Relaxed structures from a DFT study of interstitial O near the interface of monoclinic ZrO2(001) on amorphous SiO2

They can include metastable forms and reference structures, such as a clean host or a free molecule. Learned potentials proposed many of the starting structures, and made any amorphous part.

A periodic cell (O357Si78Zr100), relaxed in HSE06:
535
Lattice="11.6852 11.6515 0 -11.4247 11.6515 0 0 0 26.6745" pbc="T T T"
O -0.944 1.849 0.145
O 0.548 4.128 0.091
O 2.897 8.717 0.132
O -3.532 8.907 0.125
O 8.023 8.908 0.121
O -8.061 11.428 0.105
O 3.493 11.428 0.106
O -0.816 13.501 0.149
O 0.679 15.778 0.094
O 3.026 20.367 0.126
O 1.187 6.817 0.237
O 1.319 18.465 0.24
O -5.188 15.843 0.35
O 6.37 15.842 0.354
O 0.6 9.392 0.534
O -8.615 13.958 0.544
O 2.937 13.958 0.544
O 0.73 21.042 0.53
O -1.82 5.359 0.559
O -1.689 17.007 0.562
Zr -5.794 11.494 0.683
Zr 5.763 11.494 0.677
O -3.907 11.928 0.662
O 7.649 11.933 0.652
O -6.086 7.094 0.822
O 5.466 7.09 0.83
Zr 3.544 6.833 1.022
Zr -1.464 9.085 1.005
Zr 3.678 18.485 1.019
Zr -1.335 20.736 1.003
Zr 0.811 2.26 1.272
Zr -3.715 4.523 1.283
Zr 0.941 13.91 1.274
Zr -3.588 16.173 1.28
Zr -2.225 12.451 1.441
Zr 9.332 12.451 1.435
Zr -6.637 14.876 1.427
Zr 4.919 14.874 1.427
Zr 0.144 5.645 1.619
Zr -9.115 10.194 1.581
Zr 2.441 10.194 1.586
Zr 0.275 17.296 1.622
Zr -4.682 8.055 1.695
Zr 6.872 8.058 1.693
O 3.675 4.93 1.802
O -10.206 11.982 1.816
O 1.348 11.982 1.819
O -3.039 14.363 1.847
O 3.811 16.584 1.805
O -5.633 9.819 1.913
O 5.921 9.82 1.909
O 8.525 14.367 1.851
O -0.684 19.076 2.048
O -0.814 7.426 2.051
O -1.352 10.795 2.436
O 10.204 10.795 2.433
O -5.911 13.131 2.399
O 5.642 13.13 2.393
O -3.752 6.225 2.495
O -3.621 17.876 2.491
O 0.92 3.826 2.582
O -8.241 8.458 2.609
O 3.315 8.458 2.613
O 1.051 15.476 2.586
O 8.702 8.739 2.744
O -0.626 1.766 2.783
O 1.747 6.332 2.832
O -2.852 8.737 2.751
O -7.65 11.058 2.815
O 3.905 11.058 2.817
O -0.498 13.418 2.785
O 1.878 17.981 2.834
O -5.058 15.701 2.866
O 6.502 15.699 2.873
O -1.132 5.175 3.265
O 1.262 9.832 3.3
O -3.218 12.226 3.329
O 8.335 12.225 3.315
O -7.857 14.532 3.269
O 3.697 14.531 3.265
O -0.995 16.83 3.273
O 1.394 21.483 3.298
O -5.615 7.657 3.527
O 5.947 7.662 3.53
Zr 2.661 4.662 3.743
Zr -11.195 11.667 3.699
Zr 0.355 11.664 3.698
Zr -4.214 13.974 3.736
Zr 7.352 13.976 3.737
Zr 2.795 16.313 3.742
Zr -1.842 18.694 3.749
Zr -1.967 7.042 3.755
Zr -6.666 9.439 3.782
Zr 4.892 9.44 3.785
Zr -2.809 10.396 4.126
Zr 8.748 10.402 4.121
Zr -7.414 12.724 4.057
Zr 4.149 12.725 4.051
Zr -0.599 3.398 4.194
Zr -5.173 5.752 4.205
Zr 1.797 8.018 4.165
Zr -0.471 15.048 4.196
Zr -5.046 17.403 4.201
Zr 1.927 19.67 4.161
O 2.096 12.447 4.448
O 4.374 5.439 4.514
O -4.831 10.115 4.5
O 6.729 10.122 4.494
O -9.462 12.448 4.45
O -2.484 14.736 4.532
O 4.508 17.083 4.52
O -2.609 3.067 4.552
O -0.22 7.62 4.611
O -0.09 19.271 4.605
O 1.314 3.68 5.142
O -0.932 10.661 5.074
O 10.629 10.658 5.075
O -5.522 12.992 5.076
O 6.037 12.996 5.064
O 1.447 15.333 5.146
O -3.146 17.646 5.15
O -3.273 5.994 5.155
O -7.885 8.333 5.196
O 3.672 8.335 5.197
O -0.292 1.484 5.382
O 2.106 6.129 5.448
O -2.499 8.452 5.42
O -7.117 10.81 5.386
O 4.443 10.813 5.387
O -0.163 13.132 5.38
O -4.751 15.461 5.421
O 6.817 15.462 5.434
O 2.24 17.781 5.449
O -2.371 20.106 5.409
O -7.802 13.726 5.94
O 3.763 13.732 5.936
O 1.51 20.713 5.949
O -0.968 4.438 5.996
O 1.381 9.062 5.951
O -3.203 11.383 5.972
O 8.357 11.414 5.953
O -0.836 16.066 6.014
O -5.541 6.666 6.087
O 6.01 6.657 6.088
Zr 1.613 1.754 6.333
Zr -5.211 11.042 6.338
Zr 6.351 11.053 6.338
Zr 1.755 13.393 6.317
Zr -2.995 4.095 6.399
Zr 3.968 6.416 6.422
Zr -0.6 8.694 6.398
Zr -2.875 15.729 6.391
Zr 4.106 18.071 6.419
Zr -0.473 20.347 6.383
Zr -1.449 12.081 6.739
Zr 10.115 12.08 6.742
Zr -6.07 14.438 6.746
Zr 5.501 14.427 6.747
Zr 0.785 5.114 6.825
Zr -3.784 7.412 6.832
Zr -8.416 9.743 6.783
Zr 3.142 9.742 6.784
Zr 0.923 16.768 6.817
Zr -3.657 19.059 6.822
O -4.77 9.198 7.145
O 6.796 9.204 7.139
O -9.382 11.546 7.082
O 2.176 11.544 7.08
O -2.437 13.876 7.13
O 4.407 4.577 7.176
O 9.196 13.918 7.182
O 4.575 16.241 7.187
O -0.127 6.921 7.286
O 0.003 18.566 7.271
O -0.591 10.386 7.672
O -5.169 12.722 7.71
O 6.383 12.723 7.689
O -0.462 22.028 7.675
O 1.657 3.398 7.753
O -2.916 5.717 7.814
O -7.523 8.041 7.806
O 4.033 8.038 7.805
O 1.834 15.052 7.753
O -2.785 17.357 7.806
O 0.122 1.298 7.998
O -6.71 10.609 7.976
O 4.848 10.606 7.974
O 0.27 12.973 7.99
O -4.353 15.308 8.02
O 7.235 15.306 8.042
O 2.487 5.965 8.08
O -2.101 8.258 8.093
O 2.633 17.619 8.079
O -1.967 19.908 8.074
O 2.026 9.388 8.545
O 9.019 11.742 8.549
O 2.157 21.04 8.546
O -2.522 11.751 8.578
O -7.109 14.114 8.58
O 4.457 14.118 8.58
O -0.313 4.754 8.665
O -4.836 7.096 8.732
O 6.72 7.102 8.716
O -0.137 16.407 8.674
Zr -10.449 11.216 8.927
Zr 1.1 11.21 8.93
Zr -3.527 13.493 8.934
Zr 3.351 4.253 9.022
Zr -5.833 8.887 8.994
Zr 5.73 8.889 8.984
Zr 8.119 13.55 8.951
Zr 3.543 15.928 9.022
Zr -1.222 6.579 9.134
Zr -1.09 18.235 9.111
Zr -6.703 12.264 9.338
Zr 4.867 12.267 9.324
Zr 0.163 2.932 9.418
Zr -2.1 9.917 9.418
Zr 9.461 9.93 9.386
Zr 0.468 14.595 9.373
Zr -4.276 16.902 9.45
Zr -4.377 5.263 9.48
Zr 2.517 7.63 9.495
Zr 2.653 19.282 9.493
O -1.695 14.372 9.641
O -8.696 11.921 9.707
O 2.859 11.913 9.711
O -4.105 9.614 9.773
O 7.471 9.61 9.771
O -1.83 2.449 9.932
O -6.286 16.613 9.898
O 5.296 16.593 9.923
O 0.548 7.171 9.972
O 0.675 18.824 9.959
O -0.214 10.238 10.225
O -0.086 21.887 10.233
O 2.029 3.217 10.347
O -4.812 12.491 10.312
O 6.765 12.516 10.29
O -7.104 7.809 10.437
O 4.457 7.813 10.43
O 2.233 14.884 10.36
O -2.409 17.115 10.438
O -2.527 5.429 10.452
O 0.484 1.003 10.609
O -6.372 10.304 10.568
O 5.208 10.309 10.556
O 0.614 12.691 10.593
O -4.065 15.022 10.557
O 7.545 14.97 10.578
O 2.868 5.644 10.68
O -2.046 13.437 10.68
O 3.009 17.305 10.685
O -1.765 7.968 10.804
O -1.63 19.633 10.78
O 2.143 8.913 11.15
O -7.062 13.294 11.12
O 4.49 13.28 11.115
O 2.255 20.566 11.148
O -2.518 10.911 11.248
O 9.044 11.062 11.171
O -0.214 3.912 11.3
O -0.076 15.497 11.292
Zr -2.261 3.657 11.646
O -4.797 6.163 11.59
Zr 7.129 10.565 11.646
Zr 2.472 12.841 11.604
Zr -9.079 12.877 11.585
Zr -2.143 15.41 11.604
O -4.666 17.851 11.592
Zr 4.762 5.975 11.677
Zr -4.441 10.511 11.684
Zr 4.885 17.63 11.694
Zr 0.125 8.331 11.784
Zr -5.21 13.865 11.847
Zr 6.307 13.883 11.829
Zr 0.248 19.982 11.757
Zr -7.681 9.544 11.945
Zr 3.899 9.524 11.935
Zr 10.836 11.644 11.882
Zr -0.742 11.671 11.905
Zr 1.575 4.636 12.076
Zr 1.707 16.282 12.088
O -4.028 8.78 12.429
O 7.608 8.863 12.429
O -8.525 11.229 12.361
O 3.099 11.218 12.372
Zr -3.075 7.084 12.466
O 5.159 15.524 12.55
Zr -2.955 18.783 12.461
O 1.489 6.938 12.631
O -6.337 15.522 12.574
O 1.596 18.582 12.609
O -0.424 9.928 12.738
O -0.345 21.577 12.728
O 2.59 2.924 12.891
O 7.382 12.355 12.925
O 9.821 13.316 12.88
O 2.696 14.56 12.913
O -7.546 7.773 13.049
O 4.04 7.763 13.046
O -4.219 12.304 12.966
O -3.593 14.64 13.033
O 5.527 10.605 13.128
O 7.8 14.756 13.092
O -2.012 16.66 13.146
O -2.114 4.973 13.15
O -6.089 10.588 13.157
O 0.89 12.229 13.187
O -10.75 12.282 13.23
O -1.665 12.944 13.242
O -0.861 18.787 13.248
O 3.324 5.44 13.309
O -0.981 7.113 13.257
O 3.423 17.102 13.325
Si 2.753 6.931 13.633
Si -7.379 14.769 13.594
Si 4.16 14.752 13.596
Si 2.849 18.595 13.626
O 0.483 4.828 13.685
O 4.924 13.245 13.656
O -6.616 13.26 13.658
Si 8.42 13.385 13.703
O 0.577 16.484 13.664
Si -3.122 13.26 13.776
Si -0.875 5.619 13.993
Si -0.763 17.297 13.988
O 1.633 9.837 14.306
Si -6.393 11.708 14.287
Si 5.202 11.697 14.274
O 1.698 21.536 14.312
O -3.272 18.675 14.447
O -3.394 6.991 14.451
Si -10.762 11.344 14.534
Si 0.857 11.302 14.505
O 2.351 7.436 15.121
O 3.973 11.112 15.102
O 10.839 11.066 15.11
O -7.685 11.199 15.07
O -7.512 15.201 15.102
O 4.083 15.213 15.097
O 2.415 19.119 15.099
O -0.616 11.021 15.155
O 8.337 13.36 15.327
O 6.294 11.906 15.432
O -3.328 13.368 15.386
O -5.342 11.877 15.49
O -1.044 5.388 15.591
Si 1.669 8.832 15.593
O -0.913 17.076 15.586
Si 1.749 20.517 15.586
O -2.437 9.118 15.667
O 9.059 9.158 15.697
O 1.68 11.994 15.742
O -9.974 11.998 15.809
Si -3.213 7.696 15.877
Si -3.108 19.365 15.882
O 0.14 8.679 16.072
Si -1.052 9.796 16.118
O 0.219 20.388 16.07
Si -0.979 21.498 16.113
Si -8.66 11.2 16.337
Si 2.95 11.175 16.331
Si -4.61 13.029 16.342
Si 7.035 13.04 16.292
O -4.66 7.925 16.537
O 6.864 7.902 16.54
O 6.128 14.38 16.526
O -5.513 14.368 16.578
Si -6.888 15.237 16.576
Si 4.737 15.232 16.559
O 2.533 9.642 16.71
O -9.042 9.652 16.696
O 4.708 5.154 16.902
O 4.891 16.797 16.906
Si -1.191 5.838 17.135
O -2.421 6.877 17.058
Si -1.062 17.521 17.132
O -2.297 18.554 17.055
O -8.009 14.608 17.546
O 3.625 14.586 17.525
O 0.178 6.544 17.622
O -1.202 10.356 17.61
O 10.342 10.437 17.596
O 3.565 11.939 17.6
O -8.02 11.953 17.599
O 0.305 18.235 17.621
O -6.904 7.721 17.708
O 4.635 7.732 17.73
O 7.358 12.399 17.741
O -4.263 12.407 17.79
Si -5.407 8.353 17.884
Si 6.134 8.36 17.888
Si 4.212 6.192 18.046
O -5.21 9.944 18.006
O 6.351 9.952 17.982
Si 4.353 17.836 18.031
O -1.43 4.672 18.278
O 2.637 6.088 18.301
O -1.295 16.348 18.268
O 2.769 17.736 18.251
Si -8.377 13.308 18.415
Si 3.204 13.305 18.396
O 1.633 13.299 18.734
O 1.484 1.628 18.78
Si -4.498 11.154 18.811
Si 7.072 11.164 18.779
Si 1.177 6.425 18.877
Si 1.323 18.086 18.859
Si -1.427 10.694 19.157
Si 10.124 10.698 19.161
O -4.861 7.726 19.289
O 6.69 7.747 19.295
O 5.013 5.712 19.361
O -3.031 10.796 19.423
O 8.519 10.783 19.424
O 5.118 17.368 19.371
O -0.643 12.062 19.499
O 10.894 12.056 19.559
O 1.226 7.802 19.696
O -7.428 13.358 19.704
O 4.118 13.37 19.709
Si -0.621 16.055 19.747
O 1.4 19.454 19.697
Si -0.762 4.396 19.763
O 0.614 5.25 19.835
O 0.756 16.91 19.814
Si 0.365 1.459 19.94
O 6.005 11.511 19.94
Si 0.512 13.114 19.892
O -5.558 11.475 19.988
O -0.255 14.518 20.035
O -0.612 21.156 20.02
O -0.401 2.862 20.07
O -0.754 9.532 20.068
Si -5.384 6.47 20.157
Si 6.181 6.479 20.156
O -4.153 5.472 20.4
O -4.004 17.144 20.399
O -9.745 10.207 20.526
O 1.818 10.192 20.52
Si 0.693 9.014 20.588
Si 0.833 20.664 20.576
Si -6.601 12.447 20.741
Si 4.959 12.452 20.727
O -1.736 4.839 20.979
O -1.594 16.485 20.971
O 1.305 12.63 21.243
O -10.264 12.633 21.291
Si -3.196 5.012 21.615
O -6.04 6.871 21.593
O 5.516 6.874 21.589
Si 2.209 11.32 21.631
O 3.812 11.642 21.579
O -7.754 11.654 21.599
O -5.627 13.422 21.57
O 5.929 13.418 21.57
Si -3.053 16.666 21.611
Si -9.353 11.322 21.652
O 0.554 8.572 22.145
O -6.162 15.913 22.099
O 5.39 15.909 22.104
O 0.674 20.225 22.132
O 7.896 15.248 22.206
O -3.656 15.252 22.196
Si -5.166 14.684 22.44
Si 6.386 14.679 22.443
Si 5.09 5.763 22.686
Si 5.217 17.411 22.689
O -3.206 6.192 22.753
O -3.061 17.839 22.755
O -9.805 10.681 23.093
O 1.748 10.697 23.079
O 3.601 5.886 23.239
O 3.726 17.535 23.238
Si 0.778 9.431 23.495
Si 0.901 21.07 23.493
O -5.486 5.913 23.965
O -5.348 14.148 23.967
O 6.202 14.14 23.968
O -5.348 17.564 23.959
Si -4.072 6.654 24.06
O -0.646 9.928 24.053
Si -3.933 18.304 24.058
O -0.521 21.57 24.051
O -4.316 8.229 24.316
O 7.247 8.227 24.312
O -1.195 12.364 24.442
O 10.368 12.361 24.437
O -0.204 3.007 24.518
O 1.738 4.708 24.459
O -0.076 14.657 24.521
O 1.866 16.355 24.46
O -3.156 10.483 24.57
O 8.399 10.487 24.567
Si 3.248 5.204 24.673
O 1.366 8.503 24.681
O -7.866 13.113 24.678
O 3.683 13.111 24.679
Si 3.376 16.853 24.672
O 1.486 20.136 24.676
O -0.733 5.534 24.852
Si -1.637 10.865 24.893
Si 9.919 10.864 24.89
O -0.602 17.184 24.854
Si -6.587 14.107 24.983
Si 4.963 14.104 24.983
O -7.243 15.573 25.033
O 4.311 15.572 25.033
Si 0.353 4.388 25.157
Si 0.483 16.038 25.16
Si -0.347 1.627 25.301
Si -0.22 13.278 25.306
O -3.303 6.078 25.369
Si -4.166 9.479 25.357
Si 7.39 9.479 25.352
O -3.172 17.727 25.372
O 3.466 6.233 25.844
O -5.496 10.278 25.78
O 6.059 10.275 25.775
O -10.27 12.736 25.752
O 1.281 12.733 25.754
O 3.594 17.883 25.842
Si -1.767 6.258 25.858
Si -1.636 17.906 25.861
O -1.323 7.769 26.099
Si -8.636 12.76 26.065
Si 2.915 12.758 26.067
O -1.192 19.418 26.1
Si 1.4 8.3 26.28
Si 1.528 19.946 26.277
O -6.157 13.509 26.445
O 5.395 13.508 26.444
O -1.499 10.85 26.512
O 10.056 10.85 26.509
